Simulation summary

[PBEsol on rescaled r2SCAN geometries] molybdenum [Im-3m], substitutional-interstitial Ti-H pair (Ti on the Mo site), supercell, N_sites = 108 (remark: not checked against measurements): binding energy (of the most stable configuration found, positive if they attract) = 0.224 eV
[HISS + transition-state theory with r2SCAN prefactors] H2 as a molecular interstitial in an amorphous oxide with cation composition In:Zn = 1:3, sites beside voids, averaged (remark: a learned potential made the glass; not checked against measurements): log10 of the lowest-barrier hop's rate per second (charge 0, H2 moves to another place, at 100 °C) = 0.4, log10 of the lowest-barrier hop's rate per second (charge 0, H2 moves to another place, at 250 °C) = 3.9, log10 of the lowest-barrier hop's rate per second (charge 0, H2 moves to another place, at 400 °C) = 5.9
[ωB97M-V/SMD//B3LYP-D4 with 12 explicit outer waters] ionization equilibrium [Ru(C3H2O4)(H2O)4]⁺ ⇌ H⁺ + [Ru(C3H2O4)(OH)(H2O)3] in aqueous media, ligand, in any protonation state: malonate (remark: this method missed its lab check; the method's mean absolute error on like measurements is 1.6 log units): pKa at 25 °C = 4.7, standard Gibbs energy of reaction at 25 °C = 26.9 kJ/mol
[PBE0-D3(BJ)] gas-phase reaction Ru(CO)4(PH3) → Ru(CO)3(PH3) + CO (remark: this method missed its lab check): bond dissociation enthalpy at 298 K = 145.6 kJ/mol, reaction entropy at 298 K and 1 bar = 151 J/(mol K)
[rev-vdW-DF2//r2SCAN+rVV10] LaF3(0001), reaction La* + 3 F* + Hhfac(g) → La vacancy + LaF2(hfac)(g) + HF(g) at a top La atom (originally bonded to 9 F), 1.33 nm² cell (remark: r2SCAN+rVV10 missed its lab check on which materials etch): overall reaction energy per atom removed = 4.88 eV
[r2SCAN meta-GGA] a-SiO2/a-InGaZnO4 interface with a nearby oxygen vacancy, z = 0.7 Å into a-InGaZnO4 (z = 0 at interface 2), bonding neighbors: 1 In, 1 Si, 1 Zn (remark: one site in one model; a metastable level in HSE06; the glass itself may hold the carrier; the same calculation in HSE06 missed its lab check): transition level above valence band of amorphous InGaZnO4 (+1/0) = 0.78 eV
[r2SCAN-D4//ωB97X-D3(BJ)] the gas-phase dissociation Rh(Me-amd)(CO)2 → Rh(CO)2 + Me-amd, Me-amd: N,N'-dimethylacetamidinato (remark: not checked against measurements): bond dissociation energy at 0 K = 3.81 eV
[transition-state theory on optB88-vdW//r2SCAN+rVV10] amorphous Al2O3 with 7.2 OH/nm², reaction [C4H12NSi]* + Mo(CO)6 → [C4H12NSi]Mo(CO)5* + CO at a full inhibitor layer of bis(dimethylamino)dimethylsilane (bound by SiMe2(NMe2)2 + H* → SiC4H12N* + C2H7N; 1.8 per nm²), 1.11 nm² surface unit cell, gas-phase pressure of 10 Pa (remark: not checked against measurements; an unconfirmed saddle; one patch of a glass that a learned potential made; the slab has a lower form; with estimated vibrations): log10 of the rate constant of the reaction from the adsorbed state in s⁻¹ (250 °C) = -6.6
[HSE06 hybrid DFT] an O vacancy near the interface of SiO2 on Si(111), 5.6 Å into the amorphous SiO2 from interface 2, at a site bonded to 2 Si, Fermi level at the VBM of Si, against O2 molecules (remark: one site in one model; not checked against measurements): formation energy (charge +2) = 7.74 eV, formation energy (charge +1) = 7.60 eV, formation energy (charge 0) = 5.24 eV
[B3LYP-D4/C-PCM] second intermediate in the aqueous cleavage of the Ti-N bond of Ti(NH2)3-NHTi(NH2)3 (a cluster model of a nitrogen-rich nitride of Ti) by HF with H3O⁺, 3 further explicit waters, etchant at 1 mol/L, its parts already together, a path on which the metal first binds the new group; at this point: with the bond whole and a new group other than water on the metal: Ti-N distance (bond to the leaving group) = 2.128 Å
[PBE0-D3(BJ)//ωB97X-D3(BJ)] reactant complex of the gas-phase protolysis CuCl + (CH3)3CNH2 → Cu((CH3)3CNH) + HCl, total electron spin 0 (remark: not checked against measurements): enthalpy at 298 K relative to the separated reactants = -183.0 kJ/mol
[DD-r2SCAN + one-dimensional multiphonon theory with HSE06 coupling] beta-silicon nitride, oxygen substituting for nitrogen, nitrogen site having 3 silicon neighbours, mean distance 1.73 Å, excess of spin-up over spin-down worth 1 μB at charge 0 and 0 μB at charge -1 (remark: one charge is never the lowest (negative U); such values missed their lab check badly, and real capture can be far faster): direct multiphonon capture cross-section at 300 K (electron capture at charge 0) = 1.9e-18 cm²
[HSE06 on r2SCAN geometries] a-InGaZnO4 (cooling rate 270 K/ps), O atom (bonded to 1 In, 1 Ga and 2 Zn at 1.87 to 2.20 Å), pristine structure from quench run 1 (remark: such values missed their lab check; a learned potential made the glass): quadrupole coupling C_Q of ¹⁷O = -2.35 MHz
[r2SCAN + a Boltzmann size-effect model] ZrIr [Cmcm], (111) top surface, current in that plane and perpendicular to [10-1], single crystal with fully diffuse surfaces (remark: not checked against measurements; its bulk resistivity comes from a calculation that missed its lab check): square-wire resistivity at 295 K (5 nm wide) = 156 μΩ cm, square-wire resistivity at 295 K (10 nm wide) = 99.2 μΩ cm, square-wire resistivity at 295 K (20 nm wide) = 70.0 μΩ cm
[a collision-limit estimate on ωB97M(2)//PBE0-D3(BJ)] gas-phase reaction GaMe2(SMe) → GaMe2 + SMe (remark: not checked against measurements): log10 of an upper bound on the high-pressure rate constant in s⁻¹ (200 °C) = -20.5, log10 of an upper bound on the high-pressure rate constant in s⁻¹ (300 °C) = -13.7, log10 of an upper bound on the high-pressure rate constant in s⁻¹ (400 °C) = -8.9
[PBEsol on r2SCAN+rVV10 geometries] TiO2 (rutile), (001)-oriented film at 50% of the full misfit strain on RhO2, P42/mnm symmetry, axes of the ideal rutile cell, a ≤ b (remark: not checked against measurements): mean Born effective charge of Ti along a = 6.43 e, mean Born effective charge of Ti along b = 6.43 e, mean Born effective charge of Ti along c = 7.57 e, mean Born effective charge of O along a = -3.21 e, mean Born effective charge of O along b = -3.21 e, mean Born effective charge of O along c = -3.79 e
[rev-vdW-DF2//r2SCAN+rVV10] W(110) with 0.9 Br per nm² on its terrace, etch step *W + *Br → WBr(g) (the W is an adatom, and takes Br from the terrace), 1.13 nm² cell (remark: not checked against measurements; the open-shell product is less sure): reaction energy (to the separated products) = 7.56 eV, desorption energy of the gaseous product = 7.23 eV, desorption energy of the gaseous product (from its lowest adsorbed form found) = 7.36 eV
[r2SCAN-D4//ωB97X-D3(BJ)] gas-phase dissociative ionization e⁻ + InCl3(PMe3) → InCl2(PMe3) + Cl⁺ + 2 e⁻ (remark: not checked against measurements): thermochemical threshold energy at 0 K = 17.00 eV
[binary-encounter-Bethe (BEB) theory on Hartree-Fock orbitals with an ωB97M-V threshold] gaseous Hf(NCO)3, name: tris(isocyanato)hafnium (remark: not checked against measurements; Hartree-Fock's electronic state may differ from DFT's): total electron-impact ionization cross section at 8 eV = 0.0544 Å², total electron-impact ionization cross section at 10 eV = 0.351 Å², total electron-impact ionization cross section at 12 eV = 0.612 Å², total electron-impact ionization cross section at 15 eV = 1.79 Å², total electron-impact ionization cross section at 20 eV = 4.19 Å², total electron-impact ionization cross section at 30 eV = 8.98 Å²
[ωB97M-V//ωB97X-D3(BJ)] the gas-phase dissociation Hf(NEt2)⁺ → Hf⁺ + NEt2 (remark: not checked against measurements; spin-contaminated; an atom's spin-orbit lowering may be too small): dissociation energy at 0 K = 4.52 eV
[rev-vdW-DF2] Ta(NH)Cl2 adsorbed on N-terminated ε-TaN(10-11) (remark: some starts fell apart, so it may be short-lived): shortest bond from adsorbate Ta to surface N = 2.11 Å, shortest bond from adsorbate Ta to surface Ta = 2.75 Å, shortest bond from adsorbate Cl to surface Ta = 2.56 Å, shortest bond from adsorbate N to surface Ta = 2.18 Å, longest Ta-Cl bond length within the adsorbate = 2.44 Å, Ta-N bond length within the adsorbate = 2.03 Å
[scalar-relativistic r2SCAN] single gas-phase pair of neutral Li and Xe atoms, lowest-energy electronic state found: energy of the next electron configuration found above the lowest (0.1 Å apart) = 0.07 eV, energy of the next electron configuration found above the lowest (0.25 Å apart) = 0.83 eV, energy of the next electron configuration found above the lowest (0.3 Å apart) = 0.95 eV, energy of the next electron configuration found above the lowest (0.6 Å apart) = 0.91 eV, energy of the next electron configuration found above the lowest (0.7 Å apart) = 0.91 eV
[r2SCAN meta-GGA] diffusion of the Rh vacancy along the Σ5 (310)[001] symmetric tilt grain boundary in CsCl-type RhAl (remark: not checked against measurements): segregation energy from the same defect in bulk RhAl (negative if bound) = -0.25 eV
[HSE06 on r2SCAN geometries] amorphous In-Ga-Zn oxide (In:Ga:Zn = 5:1:3), In atom (with a share of the trapped electrons; neighbours O at 2.22, 2.22, 2.24 and 2.24 Å; nearest metal In at 2.75 Å; 3.97 Å from the defect) at interstitial H (charge -1; as a hydroxyl; nearest metals Zn at 2.6 Å, In at 2.6 Å, Zn at 3.0 Å, In at 3.0 Å and In at 3.2 Å) (remark: such values missed their lab check, which had only other elements; a learned potential made the glass; it may ionize in a larger cell; metals trap two of the electrons, and in HSE06 such forms are almost never as stable as charge +1; includes a lasting rearrangement of the glass): quadrupole coupling C_Q of ¹¹⁵In = -164 MHz, field-gradient asymmetry η = 0.78
[transition-state theory on RPBE with r2SCAN+rVV10's prefactor] single aluminum adatom at a close-packed step of Cu(100) (remark: the same calculation in r2SCAN+rVV10 missed its lab check on barriers): rate per path of hopping along the step's foot (25 °C) = 2.7e+07 s⁻¹, rate per path of hopping along the step's foot (100 °C) = 3.1e+08 s⁻¹, rate per path of hopping along the step's foot (250 °C) = 5.1e+09 s⁻¹, rate per path of hopping along the step's foot (400 °C) = 2.4e+10 s⁻¹
[rev-vdW-DF2] TiBr adsorbed on Al-terminated γ-TiAl(110): net Bader charge on the adsorbate = 0.07 e, work function change on adsorption (one adsorbate per 1.37 nm²) = 0.07 eV, highest harmonic wavenumber of the adsorbate = 277 cm-1
[r2SCAN meta-GGA] Ta5Ge3B [P6_3/mcm]: lattice constant a = 7.687 Å, lattice constant c = 5.325 Å
[ωB97M-V without VV10//ωB97X-D3(BJ)] gaseous GeF2(NH2)2, name: diaminodifluorogermane (remark: not checked against measurements): mean static electronic polarizability = 6.79 Å³
[rev-vdW-DF2//r2SCAN+rVV10] Cl-adsorbed Ir(111) (θ = 3.9 Cl/nm², initially adsorbate-free surface), removal of one surface atom as IrCl3(g), A = 0.76 nm² per surface cell (remark: not checked against measurements; an upper bound): removal energy (at the easiest site found, with any ligands taken from the surface) = 7.50 eV
[r2SCAN+rVV10] H/Si(110) (H-capped everywhere but the reacting site), band of the twist of SiH2 bonded to C and Si (mixed with the rock of CH3 bonded to Si; bend of SiH bonded to three Si; one mode per cell) at the reacting site after the step SiH3CH3(g) → SiH2CH3* + H* (at two bonded surface atoms (bare Si and bare Si)), A_cell = 1.3 nm² (remark: the product may have lower forms): harmonic wavenumber = 609 cm-1, harmonic wavenumber with D in place of H = 443 cm-1
[HSE06 ΔSCF on r2SCAN geometries] alpha-quartz SiO2 [P3221], Hf on Si's site next to a vacancy of O, charge 0, atom: O with 1 Si at 1.61 Å and 1 Hf at 1.90 Å, 1.9 Å from the defect (remark: such values missed their lab check): core-level O 1s binding-energy shift (relative to the perfect crystal) = -0.74 eV
[a collision-limit estimate on r2SCAN-D4//PBE0-D3(BJ)] gas-phase reaction AuMe(C2Me2) → AuMe + butyne, C2Me2: 2-butyne, butyne: 2-butyne (remark: not checked against measurements): log10 of an upper bound on the high-pressure rate constant in s⁻¹ (200 °C) = 3.1, log10 of an upper bound on the high-pressure rate constant in s⁻¹ (300 °C) = 5.5, log10 of an upper bound on the high-pressure rate constant in s⁻¹ (400 °C) = 7.1